{"compound": "Mg_6/InP(110) (clean surface)", "system": "best structure from the search, no reaction with the substrate", "method": "r²SCAN+rVV10", "remark": "this method missed its lab check; a larger cell may hold a lower, longer shape; rests on an intact structure that is metastable against reacting with the surface; the flat form isn't level", "ΔE of fission into supported clusters of size 4 and 2 [eV]": 1.19}
{"compound": "zinc oxide (ZnO)", "system": "Ag_Zn center, net charge -1 per defect, number density 1 x 10^20/cm^3, scattering by free charge carriers excluded", "method": "HSE06 (partly with r²SCAN force constants) + T-matrix and Boltzmann transport", "remark": "the same calculation in r2SCAN missed its lab check on dopants that give free carriers; the defect's scattering is probably a little low", "mean phonon-defect scattering rate at 1.5 THz (force-constant perturbation only) [ns⁻¹]": 30, "mean phonon-defect scattering rate at 2 THz (force-constant perturbation only) [ns⁻¹]": 100, "mean phonon-defect scattering rate at 3 THz (force-constant perturbation only) [ns⁻¹]": 58, "mean phonon-defect scattering rate at 4 THz (force-constant perturbation only) [ns⁻¹]": 58}
{"compound": "formation of AlH(CH2)(CH3) and HBr from AlH(CH3)2 and a free Br atom via gas-phase abstraction", "method": "ωB97M-V//ωB97X-D3(BJ)", "remark": "this method missed its lab check on activation energies; the saddle lies below the separated products", "enthalpy of the doublet transition state relative to the separated reactants at 298 K [kJ/mol]": 33.8}
{"compound": "Ta(110) clean surface", "system": "reaction SiH3* → SiH2* + H* (further dissociation; following SiH4 → SiH3* + H*; the grafted Si is bonded to three Ta of the surface), lateral cell area of 1.23 nm²", "method": "rev-vdW-DF2//r²SCAN+rVV10", "remark": "not checked against measurements", "activation energy Ea [eV]": 0.07, "activation energy for the back reaction [eV]": 0.58}
{"compound": "initially pristine (10-10) surface of β-Si3N4 in which 1.5 nitrogen atoms per nm² have each been exchanged for 3 Br", "system": "A = 1.32 nm² per surface cell", "method": "r²SCAN+rVV10", "remark": "a rebuilt layer, which a real surface needn't reach", "no. of broken back bonds (whole cell)": 6}
{"compound": "the aqueous cleavage of the Ge-O bond of Ge(OH)3-OH by HF with H3O⁺", "system": "3 further explicit waters, etchant at 1 mol/L, its parts already together, associative path", "method": "ωB97M-V/SMD//B3LYP-D4", "remark": "this method missed its lab check", "continuum solvation correction ΔΔG_solv to the free-energy barrier at 25 °C [kJ/mol]": 58.9, "ΔZPVE term in ΔG‡ (25 °C) [kJ/mol]": 9.0, "thermal enthalpy contribution to ΔG‡ at 25 °C [kJ/mol]": -2.5}
{"compound": "reaction Ir(C2H4)2Cp(g) + 2 H2(g) → Ir(s) + 5/6 CpH(g) + 11/6 C2H4(g) + 7/6 CH4(g)", "method": "rev-vdW-DF2", "remark": "this method missed its lab check, putting depositions too far uphill", "ΔE_elec of reaction [eV]": -1.47, "free energy change of the reaction at 200 °C, 1 bar of each gas [eV]": -2.14, "free energy change of the reaction at 300 °C, 1 bar of each gas [eV]": -2.31, "free energy change of the reaction at 400 °C, 1 bar of each gas [eV]": -2.48}
{"compound": "CH3OH* → CH3O* + H* on Cp-precovered Ru(0001) (1.9 Cp/nm²)", "system": "lateral cell area: 1.59 nm²", "method": "harmonic transition-state theory on RPBE//rev-vdW-DF2", "remark": "any barrier to entering the layer is left out", "decadic logarithm of the reactive sticking coefficient at 300 °C in the absence of blocking by the layer": -8.9}